Relaxed structures from a DFT study of a vacancy of S next to interstitial H in ZnS (F-43m)

They can include metastable forms, forms that only their symmetry keeps from distorting, and reference structures, such as a clean host or a free molecule. Many lattices were held, and may come from another functional. Learned potentials proposed many of the starting structures, and made any amorphous part.

A supercell with the defect (1 H, 31 S and 32 Zn atoms, charge +1), relaxed in r2SCAN:
64
Lattice="0 10.7803 0 -10.7803 0 0 0 0 10.7803" pbc="T T T"
Zn -8.07 2.676 0.018
Zn -2.686 8.13 0.011
Zn -2.517 2.67 0.181
S -9.452 1.35 1.327
H -1.346 3.349 1.348
S -6.736 4.037 1.349
S -4.055 6.758 1.325
S -6.735 9.462 1.347
S -1.346 9.456 1.348
S -4.022 1.351 1.369
S -9.413 6.76 1.369
Zn -0.18 2.67 2.519
Zn -8.102 0.017 2.698
Zn -5.406 2.675 2.685
Zn -8.096 5.344 2.708
Zn -5.437 8.099 2.702
Zn -0.01 8.13 2.687
Zn -2.726 10.756 2.728
Zn -2.99 5.68 2.991
S -9.543 3.995 3.931
S -6.744 1.352 4.042
S -1.368 1.351 4.024
S -6.754 6.714 4.039
S -9.43 9.436 4.042
S -4.061 4.019 4.063
S -1.324 6.758 4.056
S -4.06 9.406 4.061
Zn -8.137 2.699 5.341
Zn -10.777 0.018 5.375
Zn -5.4 0.003 5.401
Zn -2.682 2.675 5.409
Zn -10.772 5.344 5.382
Zn -5.427 5.385 5.428
Zn -8.086 8.083 5.391
Zn -2.701 8.099 5.438
S -9.432 1.353 6.731
S -4.041 1.351 6.745
S -6.737 4.001 6.738
S -1.347 4.037 6.738
S -9.433 6.713 6.719
S -6.736 9.424 6.737
S -1.346 9.461 6.736
S -4.038 6.714 6.755
Zn -10.773 8.1 8.038
Zn -8.077 0.004 8.078
Zn -2.697 0.017 8.104
Zn -5.34 2.699 8.137
Zn -0.016 2.676 8.072
Zn -2.707 5.343 8.098
Zn -8.05 5.383 8.052
Zn -5.39 8.083 8.087
S -6.729 1.353 9.433
S -9.413 4.02 9.415
S -6.717 6.713 9.434
S -1.368 6.76 9.415
S -9.411 9.408 9.413
S -4.04 9.436 9.431
S -1.326 1.35 9.453
S -3.93 3.995 9.545
Zn -10.477 5.692 10.478
Zn -5.372 0.019 10.778
Zn -5.38 5.343 10.773
Zn -8.037 8.1 10.774
Zn -10.751 10.753 10.753

A supercell with the defect (1 H, 31 S and 32 Zn atoms, charge +1), relaxed in HSE06:
64
Lattice="0 10.7803 0 -10.7803 0 0 0 0 10.7803" pbc="T T T"
Zn -8.067 2.674 0.018
Zn -2.681 8.123 0.014
Zn -2.517 2.677 0.181
S -9.456 1.353 1.328
S -6.737 4.039 1.348
S -4.055 6.756 1.327
S -6.735 9.466 1.347
S -1.346 9.456 1.348
S -4.018 1.354 1.368
H -1.348 3.381 1.351
S -9.414 6.758 1.367
Zn -0.179 2.676 2.519
Zn -8.108 0.018 2.7
Zn -5.41 2.672 2.682
Zn -8.098 5.347 2.709
Zn -5.436 8.104 2.702
Zn -0.013 8.123 2.683
Zn -2.725 10.756 2.726
Zn -2.979 5.663 2.981
S -9.546 3.996 3.929
S -6.747 1.351 4.043
S -1.366 1.354 4.02
S -6.751 6.712 4.039
S -9.432 9.429 4.04
S -4.059 4.012 4.06
S -1.326 6.756 4.056
S -4.061 9.409 4.063
Zn -8.138 2.704 5.34
Zn -10.775 0.019 5.368
Zn -5.404 0.005 5.405
Zn -2.681 2.673 5.411
Zn -10.77 5.347 5.38
Zn -5.422 5.379 5.423
Zn -8.087 8.077 5.39
Zn -2.701 8.103 5.438
S -9.432 1.352 6.728
S -4.042 1.351 6.748
S -6.737 4 6.738
S -1.347 4.039 6.738
S -9.434 6.711 6.723
S -6.737 9.419 6.738
S -1.346 9.466 6.737
S -4.038 6.712 6.752
Zn -10.773 8.105 8.038
Zn -8.072 0.006 8.074
Zn -2.698 0.018 8.109
Zn -5.339 2.704 8.139
Zn -0.017 2.674 8.068
Zn -2.707 5.347 8.099
Zn -8.054 5.378 8.056
Zn -5.389 8.077 8.088
S -6.727 1.353 9.434
S -9.416 4.013 9.417
S -6.721 6.711 9.436
S -1.366 6.758 9.415
S -9.411 9.41 9.412
S -4.039 9.429 9.434
S -1.327 1.353 9.457
S -3.928 3.996 9.547
Zn -10.486 5.677 10.488
Zn -5.366 0.019 10.776
Zn -5.378 5.347 10.772
Zn -8.037 8.105 10.774
Zn -10.752 10.754 10.753

A supercell with the defect (1 H, 31 S and 32 Zn atoms, charge +1), relaxed in PBEsol:
64
Lattice="0 10.7803 0 -10.7803 0 0 0 0 10.7803" pbc="T T T"
Zn -8.066 2.677 0.019
Zn -2.681 8.128 0.016
Zn -2.528 2.648 0.172
S -9.445 1.345 1.325
H -1.348 3.299 1.349
S -6.736 4.041 1.349
S -4.06 6.765 1.328
S -6.735 9.463 1.347
S -1.346 9.46 1.348
S -4.03 1.346 1.372
S -9.406 6.769 1.366
Zn -0.171 2.648 2.529
Zn -8.103 0.014 2.699
Zn -5.412 2.675 2.684
Zn -8.1 5.347 2.708
Zn -5.439 8.104 2.707
Zn -0.014 8.128 2.682
Zn -2.727 10.757 2.729
Zn -3.007 5.69 3.009
S -9.543 3.995 3.932
S -1.37 1.345 4.031
S -6.747 1.352 4.044
S -6.755 6.716 4.04
S -9.432 9.433 4.04
S -4.069 4.015 4.07
S -1.327 6.765 4.061
S -4.063 9.412 4.064
Zn -8.137 2.703 5.342
Zn -10.775 0.015 5.374
Zn -5.404 0.006 5.405
Zn -2.683 2.675 5.413
Zn -10.772 5.346 5.379
Zn -5.427 5.386 5.429
Zn -8.087 8.081 5.39
Zn -2.706 8.104 5.44
S -9.431 1.354 6.728
S -4.042 1.351 6.748
S -6.737 4.003 6.738
S -1.347 4.04 6.738
S -9.432 6.714 6.717
S -6.736 9.423 6.738
S -1.346 9.463 6.736
S -4.038 6.716 6.756
Zn -10.767 8.107 8.036
Zn -8.072 0.008 8.074
Zn -2.698 0.014 8.104
Zn -5.341 2.703 8.138
Zn -0.017 2.677 8.068
Zn -2.707 5.347 8.101
Zn -8.05 5.385 8.052
Zn -5.389 8.081 8.089
S -1.324 1.345 9.446
S -6.727 1.354 9.433
S -9.406 4.018 9.408
S -6.716 6.714 9.434
S -1.364 6.769 9.407
S -9.408 9.413 9.409
S -4.038 9.433 9.433
S -3.931 3.995 9.544
Zn -10.454 5.711 10.456
Zn -5.373 0.015 10.776
Zn -5.377 5.346 10.774
Zn -8.034 8.107 10.769
Zn -10.75 10.754 10.752

A supercell with the defect (1 H, 31 S and 32 Zn atoms, charge +1), relaxed in RPBE:
64
Lattice="0 10.7803 0 -10.7803 0 0 0 0 10.7803" pbc="T T T"
Zn -8.068 2.669 0.023
Zn -2.681 8.125 0.016
Zn -2.502 2.712 0.197
S -9.465 1.361 1.335
S -6.736 4.038 1.349
S -4.049 6.749 1.32
S -6.734 9.467 1.347
S -1.346 9.46 1.348
S -4.01 1.362 1.361
H -1.349 3.441 1.351
S -9.417 6.753 1.375
Zn -0.196 2.712 2.503
Zn -8.112 0.019 2.699
Zn -5.409 2.667 2.68
Zn -8.095 5.344 2.714
Zn -5.431 8.096 2.699
Zn -0.015 8.126 2.682
Zn -2.726 10.761 2.728
Zn -2.959 5.64 2.961
S -9.547 3.995 3.928
S -6.747 1.349 4.043
S -1.359 1.362 4.011
S -6.748 6.712 4.039
S -9.431 9.428 4.041
S -4.055 4.003 4.057
S -1.319 6.749 4.05
S -4.059 9.408 4.06
Zn -8.141 2.703 5.338
Zn -10.775 0.02 5.365
Zn -5.403 0.001 5.404
Zn -2.678 2.667 5.41
Zn -10.767 5.344 5.383
Zn -5.418 5.375 5.42
Zn -8.086 8.075 5.392
Zn -2.698 8.096 5.433
S -4.042 1.349 6.748
S -9.432 1.352 6.729
S -6.737 3.997 6.738
S -1.347 4.038 6.737
S -9.434 6.71 6.724
S -4.037 6.712 6.75
S -6.737 9.419 6.738
S -1.346 9.466 6.736
Zn -10.776 8.099 8.043
Zn -8.074 0.003 8.076
Zn -2.697 0.019 8.113
Zn -5.337 2.703 8.142
Zn -0.022 2.669 8.069
Zn -2.712 5.343 8.096
Zn -8.059 5.373 8.061
Zn -5.39 8.075 8.087
S -6.727 1.352 9.434
S -9.42 4.004 9.421
S -6.722 6.71 9.435
S -1.374 6.753 9.418
S -9.412 9.409 9.414
S -4.039 9.428 9.432
S -1.334 1.361 9.466
S -3.926 3.995 9.549
Zn -10.5 5.663 10.501
Zn -5.363 0.02 10.777
Zn -5.381 5.344 10.769
Zn -8.041 8.099 10.778
Zn -10.751 10.757 10.753
